According to HSE06 on r2SCAN geometries, an In atom (bonded to 5 O; to 6 O without the defect; 2.46 Å from the defect) at an O vacancy holding one H (charge -1; as H on metal; the missing O was bonded to 2 In, 1 Ga and 1 Zn; nearest metals Zn at 1.8 Å, In at 1.8 Å, Zn at 2.5 Å, In at 2.7 Å and In at 3.5 Å) in amorphous In-Ga-Zn-O (In:Ga:Zn = 4:1:1) (remark: such values missed their lab check, which had only other elements; a learned potential made the glass; it may ionize in a larger cell; metals trap two of the electrons, and in HSE06 such forms are almost never as stable as charge +1) has an indium-115 quadrupolar coupling C_Q of 320 MHz.

At the HSE06 on r2SCAN geometries level, an In atom (bonded to 5 O; 3.17 Å from the defect) at an O vacancy holding one H (charge -1; as H on metal; the missing O was bonded to 2 Ga and 1 Zn; nearest metals Ga at 1.9 Å, Zn at 2.1 Å, Ga at 2.7 Å, Ga at 3.1 Å and Zn at 3.4 Å) in amorphous InGaZnO₄ (a-InGaZnO₄) (remark: such values missed their lab check, which had only other elements; a learned potential made the glass; it may ionize in a larger cell; metals trap two of the electrons, and in HSE06 such forms are almost never as stable as charge +1) shows an indium-115 quadrupolar coupling C_Q of 151 MHz.

At the DFT (r2SCAN) level, an In atom (bonded to 5 O; to 6 O without the defect; 2.36 Å from the defect) at an O vacancy (charge +2; the missing O was bonded to 3 In and 1 Zn; nearest metals Zn at 2.3 Å, In at 2.3 Å, In at 2.4 Å, In at 2.7 Å and Zn at 3.1 Å) in amorphous In-Ga-Zn-O (In:Ga:Zn = 10:1:1) (remark: such values missed their lab check, which had only other elements; a learned potential made the glass) shows an indium-115 quadrupolar coupling C_Q of 360 MHz and an EFG asymmetry parameter η of 0.89.

According to LAK on r2SCAN geometries, an In atom (bonded to 6 O; 3.35 Å from the defect) at interstitial H (charge +1; as a hydroxyl; nearest metals Zn at 2.5 Å, Zn at 2.6 Å, In at 2.6 Å, In at 2.6 Å and Zn at 2.8 Å) in amorphous In-Zn oxide (In:Zn = 1:2) (remark: such values missed their lab check, which had only other elements; a learned potential made the glass) has an indium-115 quadrupolar coupling C_Q of 285 MHz.

At the LAK on r2SCAN geometries level, an In atom (bonded to 6 O at 2.08 to 2.49 Å) in amorphous In-Ga-Zn-O (In:Ga:Zn = 2:1:2) (defect-free, quenched sample 2) (remark: such values missed their lab check, which had only other elements; a learned potential made the glass) shows an indium-115 quadrupolar coupling C_Q of 265 MHz.

At the HSE06 on r2SCAN geometries level, an In atom (bonded to 5 O at 1.97 to 2.38 Å) in amorphous In2O3 (defect-free, quenched sample 4) (remark: such values missed their lab check, which had only other elements; a learned potential made the glass) shows an indium-115 quadrupolar coupling C_Q of -415 MHz.

According to DFT (r2SCAN), an In atom (bonded to 4 O; to 5 O without the defect; 2.29 Å from the defect) at an O vacancy (charge 0; the missing O was bonded to 4 In; nearest metals In at 1.7 Å, In at 2.2 Å, In at 2.3 Å, In at 2.6 Å and Zn at 3.1 Å) in amorphous In-Zn mixed oxide with a molar In-to-Zn ratio of 1:1 (remark: such values missed their lab check, which had only other elements; a learned potential made the glass; includes a lasting rearrangement of the glass) has an indium-115 quadrupolar coupling C_Q of 156 MHz and an EFG asymmetry parameter η of 0.69.

According to HSE06 on r2SCAN geometries, an In atom (with a share of the trapped electrons; neighbours O at 2.23, 2.23, 2.24 and 2.38 Å; nearest metal In at 2.81 Å; 4.25 Å from the defect) at interstitial H (charge -1; as a hydroxyl; nearest metals Zn at 2.3 Å, Ga at 2.5 Å, In at 2.7 Å, In at 2.7 Å and In at 2.7 Å) in amorphous In-Ga-Zn-O (In:Ga:Zn = 3:2:1) (remark: such values missed their lab check, which had only other elements; a learned potential made the glass; it may ionize in a larger cell; metals trap two of the electrons, and in HSE06 such forms are almost never as stable as charge +1; includes a lasting rearrangement of the glass; the sign means little, as η is near 1) has an indium-115 quadrupolar coupling C_Q of -282 MHz and an EFG asymmetry parameter η of 0.95.

According to LAK on r2SCAN geometries, an In atom (neighbours O at 2.01, 2.03, 2.11 and 2.11 Å; nearest metal Zn at 3.20 Å; 2.57 Å from the defect) at an O vacancy (charge +2; the missing O was bonded to 2 In and 1 Zn; nearest metals Zn at 2.0 Å, In at 2.4 Å, In at 2.6 Å, In at 3.1 Å and Zn at 3.1 Å) in amorphous In-Ga-Zn-O (In:Ga:Zn = 4:2:3) (remark: such values missed their lab check, which had only other elements; a learned potential made the glass) has an indium-115 quadrupolar coupling C_Q of 320 MHz and an EFG asymmetry parameter η of 0.42.

At the LAK on r2SCAN geometries level, an In atom (bonded to 5 O and 1 H; to 6 O without the defect; 2.16 Å from the defect) at an O vacancy holding one H (charge +1; as H on metal; the missing O was bonded to 4 In; nearest metals In at 2.0 Å, In at 2.4 Å, In at 2.5 Å, In at 2.6 Å and In at 3.2 Å) in amorphous In-Ga mixed oxide with a molar In-to-Ga ratio of 3:1 (remark: such values missed their lab check, which had only other elements; a learned potential made the glass) shows an indium-115 quadrupolar coupling C_Q of 169 MHz.

At the LAK on r2SCAN geometries level, an In atom (bonded to 6 O at 2.06 to 2.41 Å) in amorphous In-Ga-Zn-O (In:Ga:Zn = 3:1:2) (defect-free, quenched sample 1) (remark: such values missed their lab check, which had only other elements; a learned potential made the glass) shows an indium-115 quadrupolar coupling C_Q of 260 MHz.

At the LAK on r2SCAN geometries level, an In atom (bonded to 6 O; 3.98 Å from the defect) at an O vacancy (charge 0; the missing O was bonded to 1 In and 2 Ga; nearest metals Ga at 1.3 Å, Ga at 1.6 Å, In at 2.2 Å, In at 3.4 Å and Ga at 3.4 Å) in amorphous In-Ga-Zn oxide (In:Ga:Zn = 1:4:1) (remark: such values missed their lab check, which had only other elements; a learned potential made the glass) shows an indium-115 quadrupolar coupling C_Q of -139 MHz.

According to LAK on r2SCAN geometries, an In atom (bonded to 5 O; 3.04 Å from the defect) at an O vacancy holding one H (charge -1; as H on metal; the missing O was bonded to 1 In and 2 Ga; nearest metals Ga at 1.8 Å, In at 2.1 Å, Ga at 2.7 Å, In at 3.2 Å and Zn at 3.3 Å) in amorphous In-Ga-Zn-O (In:Ga:Zn = 2:1:1) (remark: such values missed their lab check, which had only other elements; a learned potential made the glass; it may ionize in a larger cell; metals trap two of the electrons, and in HSE06 such forms are almost never as stable as charge +1; includes a lasting rearrangement of the glass) has an indium-115 quadrupolar coupling C_Q of 228 MHz.

According to HSE06 on r2SCAN geometries, an In atom (bonded to 5 O at 2.07 to 2.36 Å) in amorphous In-Ga-Zn-O (In:Ga:Zn = 2:2:1) (defect-free, quenched sample 2) (remark: such values missed their lab check, which had only other elements; a learned potential made the glass) has an indium-115 quadrupolar coupling C_Q of 344 MHz.

According to LAK on r2SCAN geometries, an In atom (bonded to 6 O; to 5 O without the defect; 2.44 Å from the defect) at an O vacancy (charge 0; the missing O was bonded to 3 In and 1 Ga; nearest metals In at 1.3 Å, Ga at 2.0 Å, In at 2.4 Å, In at 2.5 Å and Zn at 3.1 Å) in amorphous In-Ga-Zn-O (In:Ga:Zn = 1:2:1) (remark: such values missed their lab check, which had only other elements; a learned potential made the glass) has an indium-115 quadrupolar coupling C_Q of 237 MHz.

According to r2SCAN with semicore states, an In atom (bonded to 5 O at 2.07 to 2.31 Å) in amorphous In-Ga mixed oxide with a molar In-to-Ga ratio of 1:1 (defect-free, quenched sample 3) (remark: such values missed their lab check, which had only other elements; a learned potential made the glass; the sign means little, as η is near 1) has an indium-115 quadrupolar coupling C_Q of 369 MHz.

According to HSE06 on r2SCAN geometries, an In atom (bonded to 5 O; 3.95 Å from the defect) at an O vacancy holding one H (charge -1; as H on metal; the missing O was bonded to 3 Ga; nearest metals Ga at 2.1 Å, Ga at 2.2 Å, Ga at 2.3 Å, Ga at 3.1 Å and Ga at 3.7 Å) in amorphous In-Ga mixed oxide with a molar In-to-Ga ratio of 1:5 (remark: such values missed their lab check, which had only other elements; a learned potential made the glass; metals trap two of the electrons, and in HSE06 such forms are almost never as stable as charge +1; includes a lasting rearrangement of the glass) has an indium-115 quadrupolar coupling C_Q of -207 MHz.

At the DFT (r2SCAN) level, an In atom (bonded to 6 O at 2.14 to 2.33 Å) in amorphous In-Ga-Zn-O (In:Ga:Zn = 5:1:6) (defect-free, quenched sample 2) (remark: such values missed their lab check, which had only other elements; a learned potential made the glass; the sign means little, as η is near 1) shows an indium-115 quadrupolar coupling C_Q of 161 MHz and an EFG asymmetry parameter η of 0.98.

According to r2SCAN with semicore states, an In atom (bonded to 4 O at 2.05 to 2.12 Å) in amorphous In-Ga mixed oxide with a molar In-to-Ga ratio of 1:2 (defect-free, quenched sample 1) (remark: such values missed their lab check, which had only other elements; a learned potential made the glass) has an indium-115 quadrupolar coupling C_Q of -259 MHz.

At the LAK on r2SCAN geometries level, an In atom (bonded to 5 O; 2.12 Å from the defect) at an O vacancy (charge +2; the missing O was bonded to 3 In; nearest metals In at 2.1 Å, In at 2.4 Å, In at 2.5 Å, Ga at 3.1 Å and Zn at 3.5 Å) in amorphous In-Ga-Zn-O (In:Ga:Zn = 5:1:3) (remark: such values missed their lab check, which had only other elements; a learned potential made the glass) shows an indium-115 quadrupolar coupling C_Q of -129 MHz.

According to HSE06 on r2SCAN geometries, an In atom (with a share of the trapped electrons; neighbours O at 2.09, 2.16, 2.29 and 2.58 Å; nearest metal In at 2.76 Å; 2.74 Å from the defect) at an O vacancy holding one H (charge -1; as H on metal; the missing O was bonded to 1 In and 2 Zn; nearest metals Zn at 1.9 Å, Zn at 2.2 Å, In at 2.4 Å, In at 2.8 Å and Zn at 3.1 Å) in amorphous In-Ga-Zn oxide (In:Ga:Zn = 2:1:3) (remark: such values missed their lab check, which had only other elements; a learned potential made the glass; it may ionize in a larger cell; metals trap two of the electrons, and in HSE06 such forms are almost never as stable as charge +1) has an indium-115 quadrupolar coupling C_Q of 345 MHz and an EFG asymmetry parameter η of 0.80.